Simulation summary

Cr6Cu2CN (Fm-3m) / DFT (PBEsol) / bulk modulus B_0 261 GPa
orthorhombic PdPt3S4 (Fmmm) / DFT (r2SCAN) / bulk modulus B_0 135 GPa
Al3GaSb4 (P-43m) / PET-OMAD-S (machine-learned potential) / bulk modulus B_0 47 GPa
CoCuAl2 (P4/mmm) / DFT (PBEsol) / bulk modulus B_0 158 GPa
monoclinic HfZrBr4Cl4 (P2) / PET-MAD-S 1.6+D3(BJ) (machine-learned potential) / bulk modulus B_0 12 GPa
monoclinic TiSiN2O (Cc) / MACE-MPA-0+D3(BJ) (machine-learned potential) (remark: doubtful: it relaxed to a cell whose proportions differ from the given one's by over 8%) / bulk modulus B_0 106 GPa
InAlSbBi (R3m) / DFT (PBE) / bulk modulus B_0 38 GPa
rhombohedral germanium diiodide (R-3m) / DFT (LDA) / bulk modulus B_0 20 GPa
cubic Ag3NbS4 (P-43m) / DFT (PBEsol) / bulk modulus B_0 30 GPa
orthorhombic ZrTi2N3 (Immm) / PET-OMat-S (machine-learned potential) / bulk modulus B_0 247 GPa
gallium arsenide / DFT (PBEsol) / bulk modulus B_0 69 GPa [experimental value: bulk modulus = 75.5 GPa (300 K, adiabatic)]
rhombohedral Mg8Te3SSe4 (R-3m) / PET-OMAD-S (machine-learned potential) / bulk modulus B_0 59 GPa
Sn2SiGeO8 (Immm) / rigid-ion Morse (force field) / bulk modulus B_0 253 GPa
HfZrSiGeO8 (I-4) / MACE-MPA-0 (machine-learned potential) / bulk modulus B_0 217 GPa
monoclinic In3Al3SbP5 (Cm) / PET-OMat-S+D3(BJ) (machine-learned potential) / bulk modulus B_0 69 GPa
YGaO3 (R32) / MACE-MPA-0+D3(BJ) (machine-learned potential) / bulk modulus B_0 166 GPa
orthorhombic PtNi3Al4 (Cmmm) / MACE-MPA-0 (machine-learned potential) / bulk modulus B_0 178 GPa
V4Fe4BiSb3 (P-43m) / DFT (PBEsol) / bulk modulus B_0 173 GPa
altaite (lead telluride) / DFT (PBE) / bulk modulus B_0 38 GPa [experimental value: bulk modulus = 41 GPa (cubic, 293 K, polycrystal average from single-crystal data)]
rhombohedral BaCaPt3O8 (R3m) / SevenNet-0 (machine-learned potential) / bulk modulus B_0 120 GPa
AuGaGeTe3Se (P1) / MACE-MPA-0 (machine-learned potential) / bulk modulus B_0 25 GPa
Sc2AlGaN4 (Cm) / PET-MAD-S 1.6 (machine-learned potential) / bulk modulus B_0 210 GPa
Mg4SSeTe2 (Pmm2) / PET-MAD-S 1.6+D3(BJ) (machine-learned potential) / bulk modulus B_0 45 GPa
SrCa7 (P-6m2) / DFT (PBEsol) / bulk modulus B_0 17 GPa